LAK on r2SCAN geometries run on amorphous In-Ga-Zn-O (In:Ga:Zn = 10:1:1), O atom (bonded to 3 In; 2.75 Å from the defect) at interstitial H (charge -1; as H on metal; nearest metals In at 1.8 Å, In at 2.7 Å, In at 2.7 Å, In at 3.1 Å and In at 3.1 Å) (remark: such values missed their lab check; a learned potential made the glass; usually not the lowest form at this charge) finished: ¹⁷O QCC (C_Q) = 3.67 MHz
LAK on r2SCAN geometries run on amorphous In-Zn oxide (In:Zn = 1:3), O atom (bonded to 1 In and 3 Zn; 3.85 Å from the defect) at interstitial H (charge -1; as a hydroxyl; nearest metals Zn at 2.4 Å, Zn at 2.5 Å, Zn at 2.6 Å, Zn at 2.6 Å and Zn at 2.7 Å) (remark: such values missed their lab check; a learned potential made the glass; it may ionize in a larger cell; metals trap two of the electrons, and in HSE06 such forms are almost never as stable as charge +1) finished: ¹⁷O QCC (C_Q) = -2.01 MHz
LAK on r2SCAN geometries run on amorphous In-Ga-Zn-O (In:Ga:Zn = 5:1:3), O atom (bonded to 2 In and 2 Zn at 2.04 to 2.17 Å), undefected host, quenched structure no. 2 (remark: such values missed their lab check; a learned potential made the glass) finished: ¹⁷O QCC (C_Q) = 2.33 MHz
LAK on r2SCAN geometries run on amorphous In-Ga-Zn-O (In:Ga:Zn = 4:1:1), O atom (bonded to 2 In and 2 Zn; 2.95 Å from the defect) at an O vacancy holding one H (charge +1; as H on metal; the missing O was bonded to 4 In; nearest metals In at 2.0 Å, In at 2.3 Å, In at 2.6 Å, In at 2.6 Å and In at 3.5 Å) (remark: such values missed their lab check; a learned potential made the glass; the sign means little, as η is near 1) finished: ¹⁷O QCC (C_Q) = -3.07 MHz
LAK on r2SCAN geometries run on a-InGaZnO4, O atom (bonded to 2 In and 1 Ga; 3.04 Å from the defect) at an O vacancy (charge 0; the missing O was bonded to 2 Ga and 1 Zn; nearest metals Ga at 1.4 Å, Ga at 1.5 Å, Zn at 2.8 Å, In at 2.9 Å and In at 3.4 Å) (remark: such values missed their lab check; a learned potential made the glass; includes a lasting rearrangement of the glass) finished: ¹⁷O QCC (C_Q) = -4.76 MHz
r²SCAN run on amorphous In-Ga oxide (In:Ga = 2:1), O atom (bonded to 3 In and 1 Ga; 3.88 Å from the defect) at an O vacancy holding two H (charge +2; as one H on metal and a hydroxyl; the missing O was bonded to 4 In; nearest metals In at 2.1 Å, In at 2.2 Å, In at 2.3 Å, In at 2.6 Å and In at 3.6 Å) (remark: such values missed their lab check; a learned potential made the glass) finished: ¹⁷O QCC (C_Q) = 1.52 MHz, quadrupolar asymmetry parameter ηQ = 0.48
HSE06 on r2SCAN geometries run on amorphous ternary oxide containing indium and gallium in a mole ratio of 1 to 2, O atom (bonded to 3 Ga at 1.86 to 1.89 Å), undefected host, quenched structure no. 1 (remark: such values missed their lab check; a learned potential made the glass) finished: ¹⁷O QCC (C_Q) = 3.75 MHz
r²SCAN run on amorphous In-Ga-Zn-O (In:Ga:Zn = 1:2:1), O atom (bonded to 2 In and 2 Zn; 3.38 Å from the defect) at an O vacancy (charge +2; the missing O was bonded to 2 In and 1 Ga; nearest metals Ga at 2.0 Å, In at 2.0 Å, In at 2.9 Å, In at 3.4 Å and Ga at 3.5 Å) (remark: such values missed their lab check; a learned potential made the glass; includes a lasting rearrangement of the glass) finished: ¹⁷O QCC (C_Q) = -2.50 MHz, quadrupolar asymmetry parameter ηQ = 0.71
HSE06 on r2SCAN geometries run on amorphous In-Ga-Zn-O (In:Ga:Zn = 1:3:6), O atom (bonded to 1 Ga and 2 Zn; 2.92 Å from the defect) at an O vacancy holding one H (charge +1; as H on metal; the missing O was bonded to 1 Ga and 3 Zn; nearest metals Zn at 1.8 Å, Zn at 1.9 Å, Zn at 2.3 Å, Ga at 2.8 Å and Zn at 3.3 Å) (remark: such values missed their lab check; a learned potential made the glass) finished: ¹⁷O QCC (C_Q) = 5.25 MHz
HSE06 on r2SCAN geometries run on amorphous ternary oxide containing gallium and zinc in a mole ratio of 5 to 1, O atom (bonded to 2 Ga and 1 Zn; 2.94 Å from the defect) at an O vacancy holding two H (charge +2; as one H on metal and a hydroxyl; the missing O was bonded to 3 Ga; nearest metals Ga at 1.8 Å, Ga at 1.9 Å, Ga at 2.2 Å, Ga at 3.4 Å and Ga at 3.7 Å) (remark: such values missed their lab check; a learned potential made the glass) finished: ¹⁷O QCC (C_Q) = 6.13 MHz
LAK on r2SCAN geometries run on amorphous In-Ga-Zn-O (In:Ga:Zn = 3:2:1), O atom (bonded to 2 In and 2 Ga; 3.45 Å from the defect) at an O vacancy (charge +2; the missing O was bonded to 2 In and 1 Zn; nearest metals In at 2.3 Å, In at 2.6 Å, Zn at 2.8 Å, Ga at 2.9 Å and Ga at 3.4 Å) (remark: such values missed their lab check; a learned potential made the glass) finished: ¹⁷O QCC (C_Q) = -2.85 MHz
r²SCAN run on amorphous ternary oxide containing gallium and zinc in a mole ratio of 1 to 2, O atom (bonded to 1 Ga and 2 Zn; to 1 Ga and 3 Zn without the defect; 3.48 Å from the defect) at an O vacancy (charge +2; the missing O was bonded to 1 Ga and 2 Zn; nearest metals Zn at 2.5 Å, Zn at 2.5 Å, Ga at 2.9 Å, Ga at 3.1 Å and Ga at 3.4 Å) (remark: such values missed their lab check; a learned potential made the glass; includes a lasting rearrangement of the glass) finished: ¹⁷O QCC (C_Q) = 3.29 MHz, quadrupolar asymmetry parameter ηQ = 0.76
HSE06 on r2SCAN geometries run on amorphous In-Ga-Zn oxide (In:Ga:Zn = 2:1:1), O atom (bonded to 1 In and 2 Ga; 2.75 Å from the defect) at interstitial H (charge +1; as a hydroxyl; nearest metals Zn at 2.3 Å, Zn at 2.3 Å, In at 2.6 Å, Ga at 2.8 Å and In at 3.0 Å) (remark: such values missed their lab check; a learned potential made the glass) finished: ¹⁷O QCC (C_Q) = 4.09 MHz
r²SCAN run on amorphous In-Ga-Zn oxide (In:Ga:Zn = 2:2:1), O atom (bonded to 1 In, 1 Ga and 1 Zn; 3.25 Å from the defect) at interstitial H (charge -1; as a hydroxyl; nearest metals In at 2.6 Å, In at 2.6 Å, In at 2.7 Å, Ga at 2.8 Å and In at 2.8 Å) (remark: such values missed their lab check; a learned potential made the glass; it may ionize in a larger cell; metals trap two of the electrons, and in HSE06 such forms are almost never as stable as charge +1) finished: ¹⁷O QCC (C_Q) = 4.06 MHz, quadrupolar asymmetry parameter ηQ = 0.27
HSE06 on r2SCAN geometries run on amorphous In-Ga-Zn oxide (In:Ga:Zn = 1:4:1), O atom (bonded to 3 Ga; 3.41 Å from the defect) at interstitial H (charge -1; as a hydroxyl; nearest metals Ga at 2.4 Å, Ga at 2.4 Å, Ga at 2.5 Å, In at 2.7 Å and In at 2.9 Å) (remark: such values missed their lab check; a learned potential made the glass; metals trap two of the electrons, and in HSE06 such forms are almost never as stable as charge +1; includes a lasting rearrangement of the glass) finished: ¹⁷O QCC (C_Q) = 4.58 MHz
r²SCAN run on amorphous In-Ga-Zn-O (In:Ga:Zn = 2:1:2), O atom (bonded to 1 In and 2 Zn; 3.54 Å from the defect) at an O vacancy holding two H (charge +2; as one H on metal and a hydroxyl; the missing O was bonded to 2 In and 2 Zn; nearest metals In at 2.2 Å, In at 2.6 Å, Zn at 2.7 Å, Zn at 3.0 Å and In at 3.8 Å) (remark: such values missed their lab check; a learned potential made the glass; the structure isn't a minimum in HSE06) finished: ¹⁷O QCC (C_Q) = 4.49 MHz, quadrupolar asymmetry parameter ηQ = 0.81